We ran LDA on Ag3Pb in Fm-3m (remark: doubtful: the cell and its end members may not have kept one structure) and found that its energy of mixing from Pb and Ag in the Im-3m structure is 78.04 meV/atom.